[rev-vdW-DF2] tetragonal CaSn₂ZnSe₄ [P4mm, no. 99], at a pressure of 2 GPa: density of states within about 0.2 eV of the Fermi level = 0.211 states/eV per atom
[DFT-PBEsol] Ag3Au3Sn2 [P-6m2]: density of states within about 0.2 eV of the Fermi level = 0.266 states/eV per atom
[DFT-PBEsol] orthorhombic TaNbCrN₃ [Imm2, no. 44]: density of states within about 0.2 eV of the Fermi level = 0.565 states/eV per atom, spin polarisation near the Fermi level = 38.96 %, largest spin moment on one atom = 2.419 μB
[TPSS] monoclinic HfPtSe₂Te₂ [P2/m, no. 10] (remark: doubtful): density of states within about 0.2 eV of the Fermi level = 0.259 states/eV per atom
[DFT-PBE] In4NAs3 [R3m], -1.2% biaxial strain in the (10-10) plane: density of states within about 0.2 eV of the Fermi level = 0.089 states/eV per atom
[DFT-PBE] rock-salt YS: density of states within about 0.2 eV of the Fermi level = 0.466 states/eV per atom, mean Fermi velocity = 8.559 10⁵ m/s
[DFT-PBE] ScGaN2 [P4/mmm], on the lattice of ScInN2 (remark: doubtful): density of states within about 0.2 eV of the Fermi level = 0.078 states/eV per atom
[DFT-PBE] alpha-MnTe [P6₃/mmc, no. 194], -3% biaxial strain parallel to (0001) (remark: doubtful): density of states within about 0.2 eV of the Fermi level = 0.188 states/eV per atom, energy relative to the unstrained cell = 10.87 meV/atom
[DFT-PBEsol] hcp Ir [P63/mmc]: density of states within about 0.2 eV of the Fermi level = 1.147 states/eV per atom
[DFT-r2SCAN] rock-salt YSb: density of states within about 0.2 eV of the Fermi level = 0.109 states/eV per atom
[DFT-r2SCAN] cubic Mo₆IrAu [Pm3̄, no. 200]: density of states within about 0.2 eV of the Fermi level = 1.033 states/eV per atom
[AM05] orthorhombic LiCaCu₄ [Cmmm, no. 65], +1% biaxial strain parallel to (100): density of states within about 0.2 eV of the Fermi level = 0.392 states/eV per atom, energy relative to the unstrained cell = 0.812 meV/atom, mean in-plane stress, positive in tension = 0.838 GPa
[DFT (LDA)] ReB2-type WB2 [P63/mmc]: density of states within about 0.2 eV of the Fermi level = 0.124 states/eV per atom
[optB88-vdW] trigonal Zr₂Se₃Te [P3m1, no. 156], same cell size and shape as W₂Se₃Te: density of states within about 0.2 eV of the Fermi level = 0.673 states/eV per atom
[DFT (LDA)] monoclinic VMoCl₄ [P2/m, no. 10]: density of states within about 0.2 eV of the Fermi level = 0.533 states/eV per atom, spin polarisation near the Fermi level = 40.42 %, largest spin moment on one atom = 1.551 μB
[r2SCAN+rVV10] AgCuAl [P3m1]: density of states within about 0.2 eV of the Fermi level = 0.289 states/eV per atom, mean Fermi velocity = 9.588 10⁵ m/s
[DFT-PBEsol] NbMoTe₄, nanosheet, biaxial strain ε∥ = +4%: density of states within about 0.2 eV of the Fermi level = 0.766 states/eV per atom, mean in-plane stress, positive in tension = 2.756 N/m
[rSCAN] Au2NiSn [Fm-3m]: density of states within about 0.2 eV of the Fermi level = 0.541 states/eV per atom, mean Fermi velocity = 6.491 10⁵ m/s
[DFT-PBEsol] tetragonal TiWN₂ [P4/mmm, no. 123]: density of states within about 0.2 eV of the Fermi level = 0.547 states/eV per atom, mean Fermi velocity = 6.511 10⁵ m/s
[LAK] TaNbC2 [R-3m]: density of states within about 0.2 eV of the Fermi level = 0.339 states/eV per atom
[WC] monoclinic Pt₄GeSi₃ [Pm, no. 6], uniaxially strained by +1.6% along [010]: density of states within about 0.2 eV of the Fermi level = 0.244 states/eV per atom
[DFT-PBEsol] SnTeSe, nanosheet, same cell size and shape as WTeSe: density of states within about 0.2 eV of the Fermi level = 0.262 states/eV per atom
[DFT-PBE] hexagonal WMoCo₆ [P6̄m2, no. 187], +1.6% biaxial strain parallel to (112̄0): density of states within about 0.2 eV of the Fermi level = 0.749 states/eV per atom, spin polarisation near the Fermi level = -11.66 %, largest spin moment on one atom = 0.418 μB, energy relative to the unstrained cell = 9.210 meV/atom, mean in-plane stress, positive in tension = 8.005 GPa
[DFT-r2SCAN] monoclinic Pd₃NiGe₄ [Pm, no. 6], at a pressure of 10 GPa: density of states within about 0.2 eV of the Fermi level = 0.237 states/eV per atom